Computed values

Task: estimate the r2SCAN meta-GGA result for orthorhombic BaSrHfTiO6 (Pmmm) (ε_biax = +2% in the (100) plane, all other strains zero).
Answer: computed lowest direct bandgap 2.817 eV